{"formula": "monoclinic La₃Pd₃Ag₃Al₅Ga", "sg": "Cm", "case": "closely spaced impurity pair", "xc": "HSE06", "density of states within about 0.4 eV of the Fermi energy [states/eV per atom]": 0.531}
{"formula": "orthorhombic ordered NiGe₀.₂₅Si₀.₇₅", "sg": "Cmc2₁", "case": "Al-on-Si substitution (next to 6 Ni and 2 Si), 16.7% Al substitution", "xc": "LDA", "density of states within about 0.4 eV of the Fermi energy [states/eV per atom]": 0.276}
{"formula": "rock-salt indium antimonide", "xc": "PBEsol", "density of states within about 0.4 eV of the Fermi energy [states/eV per atom]": 0.578}
{"formula": "tetragonal Pd₉GaSn₂", "sg": "I4mm", "xc": "HSEsol", "density of states within about 0.4 eV of the Fermi energy [states/eV per atom]": 0.285}
{"formula": "tetragonal NbWO₄", "sg": "I4₁md", "case": "neutral W antisite on the Nb site, supercell of 36 atoms", "xc": "r2SCAN", "density of states within about 0.4 eV of the Fermi energy [states/eV per atom]": 0.312}
{"formula": "Ba7Bi3O2", "sg": "I4/mmm", "xc": "LDA", "density of states within about 0.4 eV of the Fermi energy [states/eV per atom]": 0.498}
{"formula": "Ru3PtPd2Si3", "sg": "Pm", "case": "Zn substituting for Pt, 1 in 4", "xc": "HSE06", "density of states within about 0.4 eV of the Fermi energy [states/eV per atom]": 0.454}
{"formula": "orthorhombic ZrTi₂N₄", "sg": "Cmcm", "case": "Sb-on-Ti substitution, substitution level 1/12", "xc": "optB88-vdW", "density of states within about 0.4 eV of the Fermi energy [states/eV per atom]": 0.077}
{"formula": "tetragonal TiPd₁₂Sn₃", "sg": "P4/mmm", "case": "Sb-on-Sn substitution (site 2 of 2), substitution level 1/6", "xc": "r2SCAN+D3(BJ)+SOC", "density of states within about 0.4 eV of the Fermi energy [states/eV per atom]": 0.302}
{"formula": "B2 CoAl", "sg": "Pm-3m", "case": "Hg substituting for Al, 1 in 16", "xc": "r2SCAN", "density of states within about 0.4 eV of the Fermi energy [states/eV per atom]": 0.421}
{"formula": "Mg6ZnIn2", "sg": "P-62m", "case": "neutral In vacancy, 27-atom cell", "xc": "r2SCAN", "density of states within about 0.4 eV of the Fermi energy [states/eV per atom]": 0.353}
{"formula": "orthorhombic Pt₂PdGe", "sg": "Fmmm", "case": "neutral Pd vacancy, supercell of 32 atoms", "xc": "optB88-vdW", "density of states within about 0.4 eV of the Fermi energy [states/eV per atom]": 0.402}
{"formula": "1T-niobium disulfide", "case": "Zn-on-Nb substitution, substitution level 1/9", "xc": "rev-vdW-DF2", "density of states within about 0.4 eV of the Fermi energy [states/eV per atom]": 0.446}
{"formula": "orthorhombic Ta₃WS₆Se₂", "sg": "Imm2", "case": "neutral Se antisite on the S site (next to 2 Ta and 1 W), supercell of 24 atoms", "xc": "HSE06+D3(BJ)", "density of states within about 0.4 eV of the Fermi energy [states/eV per atom]": 0.358}
{"formula": "La4RhIn", "sg": "C2/c", "case": "Hg substituting for In, 1 in 4", "xc": "r2SCAN", "density of states within about 0.4 eV of the Fermi energy [states/eV per atom]": 0.961}
{"formula": "tetragonal Mn₂Ir₂Co₂GaSi", "sg": "P4̄m2", "case": "In-on-Ga substitution, substitution level 1/4", "xc": "PBEsol", "density of states within about 0.4 eV of the Fermi energy [states/eV per atom]": 0.427, "spin polarization around the Fermi energy [%]": 71.33, "total spin magnetic moment of the cell [μ_B]": 36.04, "maximum local spin moment [μ_B]": 3.320}
{"formula": "ScRuFe2C", "sg": "P4/mmm", "case": "neutral Ru-on-Fe antisite, 30-atom cell", "xc": "HSE06", "density of states within about 0.4 eV of the Fermi energy [states/eV per atom]": 0.342, "spin polarization around the Fermi energy [%]": -9.59, "total spin magnetic moment of the cell [μ_B]": 22.96, "maximum local spin moment [μ_B]": 2.687}
{"formula": "hexagonal Ti₇Co₃", "sg": "P6₃mc", "case": "neutral H interstitial, supercell of 40 atoms", "xc": "mBEEF", "density of states within about 0.4 eV of the Fermi energy [states/eV per atom]": 1.166}
{"formula": "triclinic Ti₂Ta₂C₃", "sg": "P1̄", "xc": "MS-PBEl", "density of states within about 0.4 eV of the Fermi energy [states/eV per atom]": 0.326}
{"formula": "rhombohedral Sb₃Se₂", "sg": "R3̄m", "case": "neutral Sb vacancy (3-fold site), supercell of 35 atoms", "xc": "v2-sregTM", "density of states within about 0.4 eV of the Fermi energy [states/eV per atom]": 0.417}
{"formula": "MgY3Zn4", "sg": "R-3m", "xc": "HSEsol", "density of states within about 0.4 eV of the Fermi energy [states/eV per atom]": 0.485}
{"formula": "BaAg3In4", "sg": "P4/mmm", "xc": "optPBE-vdW", "density of states within about 0.4 eV of the Fermi energy [states/eV per atom]": 0.464}
{"formula": "tetragonal Ba₂MgAg₃Zn₄", "sg": "P4̄m2", "case": "neutral Ag interstitial, supercell of 30 atoms", "xc": "PBEsol", "density of states within about 0.4 eV of the Fermi energy [states/eV per atom]": 0.538}
{"formula": "rhombohedral Sc₄AuCu₂Ga", "sg": "R3̄m", "case": "Pt-on-Au substitution, substitution level 1/4", "xc": "r2SCAN+SOC", "density of states within about 0.4 eV of the Fermi energy [states/eV per atom]": 0.637}
{"formula": "rhombohedral ordered PdSe₀.₂₅S₁.₇₅", "sg": "R3", "xc": "TPSS", "density of states within about 0.4 eV of the Fermi energy [states/eV per atom]": 0.589}
{"formula": "NiAs-type aluminum phosphide", "sg": "P6₃/mmc", "case": "Mg-on-Al substitution, substitution level 1/18", "xc": "HSE06", "density of states within about 0.4 eV of the Fermi energy [states/eV per atom]": 0.181}
{"formula": "NbMoPt2Al4", "sg": "Pmm2", "case": "neutral Pt vacancy (next to 6 Al, 2 Mo, 2 Nb and 2 Pt), 32-atom cell", "xc": "PBEsol", "density of states within about 0.4 eV of the Fermi energy [states/eV per atom]": 0.587}
{"formula": "LaFeCoB2", "sg": "I-4m2", "xc": "AM05", "remark": "doubtful: the average over energy may be far from the value at the Fermi level itself, and can even change the other way", "density of states within about 0.4 eV of the Fermi energy [states/eV per atom]": 0.613}
{"formula": "cubic CrNi₃S₄", "sg": "P4̄3m", "case": "neutral B interstitial, supercell of 32 atoms", "xc": "r2SCAN", "density of states within about 0.4 eV of the Fermi energy [states/eV per atom]": 0.529, "spin polarization around the Fermi energy [%]": -33.25, "total spin magnetic moment of the cell [μ_B]": 6.111, "maximum local spin moment [μ_B]": 0.532}
{"formula": "monoclinic Ba₂AlTe₄", "sg": "P2₁/m", "case": "neutral Te vacancy (site 3 of 3), supercell of 28 atoms", "xc": "r2SCAN", "remark": "doubtful: the cells may differ in a second way, such as a distortion that only some of them made, so their differences needn't come from the stated change", "density of states within about 0.4 eV of the Fermi energy [states/eV per atom]": 0.010}
{"formula": "tetragonal Hf₂Ta₃Nb₂C₇", "sg": "I4mm", "xc": "AM05", "density of states within about 0.4 eV of the Fermi energy [states/eV per atom]": 0.304}
{"formula": "cubic Pd₃In₇", "sg": "Im3̄m", "case": "Sb-on-Pd substitution, substitution level 1/12", "xc": "PBEsol", "density of states within about 0.4 eV of the Fermi energy [states/eV per atom]": 0.292}